Simulation summary

magnesia (MgO), neutral H at an interstitial site, in the magnesium-rich limit, using a cell of 32 atoms | r²SCAN (remark: doubtful: it includes the strain energy of another functional's geometry) | defect formation energy 3.82 eV
SiS2-type beryllium dichloride, neutral native Be interstitial, in the beryllium-rich limit, using a cell of 30 atoms | r2SCAN+D3(BJ) | defect formation energy 2.90 eV
rhombohedral graphite (carbon) (R-3m), neutral native C interstitial, 32-site supercell, all Δμ = 0 relative to the elemental phases | LDA (remark: doubtful: it includes the strain energy of another functional's geometry) | defect formation energy 7.41 eV
rhombohedral germanium monoselenide (R3m), neutral Se vacancy, in the germanium-rich limit, using a cell of 32 atoms | SevenNet-0 (machine-learned potential) (remark: doubtful: it includes the strain energy of another functional's geometry) | defect formation energy 1.05 eV
YSc<sub>2</sub>N<sub>3</sub> (C2/m), neutral Sc vacancy (site 1 of 2), 24-site supercell, all Δμ = 0 relative to the elemental phases | r²SCAN | defect formation energy 10.09 eV
Ge2BiSb3Te8 (P1), neutral Bi-on-Sb antisite (next to 3 Sb and 3 Te), 28-atom cell, from the pure elements | PBEsol | defect formation energy -0.08 eV
ordered In<sub>0.5</sub>Ga<sub>0.5</sub>Te (P4/mmm), neutral In vacancy, 32-site supercell, all Δμ = 0 relative to the elemental phases | r²SCAN | defect formation energy 0.52 eV
zirconium mononitride (ZrN) (P6<sub>3</sub>/mmc), neutral H at an interstitial site, in the zirconium-rich limit, using a cell of 36 atoms | PBEsol | defect formation energy 0.51 eV
SbNiO<sub>3</sub> (R3), neutral Sb vacancy (site 2 of 2), 40-site supercell, all Δμ = 0 relative to the elemental phases | LDA (remark: doubtful: it includes the strain energy of another functional's geometry) | defect formation energy 3.09 eV
Pb2AlNbO6 (P4/mmm), neutral Al interstitial, 30-atom cell, from the pure elements | PBEsol (remark: doubtful: it includes the strain energy of another functional's geometry) | defect formation energy 2.20 eV
TiWAlC (P-3m1), neutral native C interstitial, 32-site supercell, all Δμ = 0 relative to the elemental phases | MACE-MPA-0 (machine-learned potential) | defect formation energy 0.81 eV
IrPtPd<sub>2</sub>Si<sub>4</sub> (Pm), neutral Pd vacancy (next to 2 Pd, 2 Pt and 6 Si), 32-site supercell, all Δμ = 0 relative to the elemental phases | SevenNet-0 (machine-learned potential) | defect formation energy 1.38 eV
zinc(II) oxide (ZnO), neutral H at an interstitial site, in the zinc-rich limit, using a cell of 36 atoms | PBE (remark: doubtful: it includes the strain energy of another functional's geometry) | defect formation energy 1.37 eV
rock-salt cadmium(II) oxide, neutral O vacancy, in the oxygen-rich limit, using a cell of 32 atoms | SevenNet-l3i5 (machine-learned potential) | defect formation energy 2.87 eV
tetragonal TlInTe2 (I4/mcm), neutral In-on-Tl antisite, 32-atom cell, from the pure elements | r²SCAN | defect formation energy 0.43 eV
Mg<sub>3</sub>Li<sub>2</sub>Au (P-3m1), neutral Mg vacancy (8-fold site), 36-site supercell, all Δμ = 0 relative to the elemental phases | PBE (remark: doubtful: it includes the strain energy of another functional's geometry) | defect formation energy 1.04 eV
W<sub>2</sub>MoGeSi<sub>5</sub> (Cm), neutral Mo antisite on the W site (next to 3 Ge and 7 Si), 27-site supercell, all Δμ = 0 relative to the elemental phases | AM05 (remark: doubtful: it includes the strain energy of another functional's geometry) | defect formation energy -0.52 eV
PbSi2C3 (P63mc), neutral Pb vacancy, 36-atom cell, from the pure elements | BLYP (remark: doubtful: it includes the strain energy of another functional's geometry) | defect formation energy -2.43 eV
CuAlCr4S8 (F-43m), neutral S vacancy (next to 1 Al and 3 Cr), 28-atom cell, from the pure elements | PET-OMat-S (machine-learned potential) | defect formation energy 3.42 eV
BaCu<sub>3</sub>O<sub>4</sub> (Cmmm), neutral Cu vacancy (site 1 of 2), 32-site supercell, all Δμ = 0 relative to the elemental phases | LDA (remark: doubtful) | defect formation energy 0.92 eV
rhombohedral double perovskite Ba<sub>2</sub>BiTaO<sub>6</sub>, neutral Ba vacancy, 40-site supercell, all Δμ = 0 relative to the elemental phases | SevenNet-l3i5 (machine-learned potential) | defect formation energy 5.89 eV
Hg<sub>6</sub>Se<sub>5</sub>Te (P3m1), neutral Hg vacancy (site 5 of 6), 36-site supercell, all Δμ = 0 relative to the elemental phases | PBE+D3(BJ) (remark: doubtful: it includes the strain energy of another functional's geometry) | defect formation energy 1.96 eV
Ge<sub>5</sub>Si (P3m1), neutral Si vacancy, in the germanium-rich limit, using a cell of 24 atoms | r²SCAN (remark: doubtful: it includes the strain energy of another functional's geometry) | defect formation energy 2.73 eV
Li2AuCd (Fm-3m), neutral Cd-on-Au antisite, 32-atom cell, from the pure elements | PET-OMat-S (machine-learned potential) | defect formation energy 0.83 eV
W<sub>2</sub>Mo<sub>2</sub>SSe<sub>7</sub> (Cm), neutral Mo vacancy (site 1 of 2), 24-site supercell, all Δμ = 0 relative to the elemental phases | PBE+D3(BJ) | defect formation energy 5.07 eV
spinel magnesium thioaluminate, neutral Al antisite on the Mg site, 28-site supercell, all Δμ = 0 relative to the elemental phases | r²SCAN | defect formation energy 2.22 eV
CrVSe<sub>2</sub>Te<sub>2</sub> (P-6m2), neutral vanadium vacancy, 24-site supercell, all Δμ = 0 relative to the elemental phases | MACE-MPA-0 (machine-learned potential) (remark: doubtful: it includes the strain energy of another functional's geometry) | defect formation energy 1.51 eV
AgSn<sub>2</sub> (Fm-3m), neutral native Sn interstitial, in the silver-rich limit, using a cell of 24 atoms | PBEsol (remark: doubtful: it includes the strain energy of another functional's geometry) | defect formation energy 0.39 eV
ZrMoTe<sub>4</sub> (P2<sub>1</sub>/m), neutral Te vacancy (site 4 of 4), 24-site supercell, all Δμ = 0 relative to the elemental phases | r²SCAN (remark: doubtful: it includes the strain energy of another functional's geometry) | defect formation energy 1.85 eV
Pt<sub>4</sub>TeS<sub>3</sub>Se<sub>4</sub> (P3), neutral Pt antisite on the Se site (site 2 of 2), 36-site supercell, all Δμ = 0 relative to the elemental phases | rev-vdW-DF2 (remark: doubtful: it includes the strain energy of another functional's geometry) | defect formation energy 0.81 eV
aluminium tantalate (AlTaO<sub>4</sub>) (P2/c), neutral Ta antisite on the Al site, 24-site supercell, all Δμ = 0 relative to the elemental phases | PBEsol | defect formation energy 3.16 eV
ordered ZnS<sub>0.5</sub>Se<sub>0.5</sub> (R3m), neutral S antisite on the Se site, 28-site supercell, all Δμ = 0 relative to the elemental phases | LAK (remark: doubtful: it includes the strain energy of another functional's geometry) | defect formation energy -0.63 eV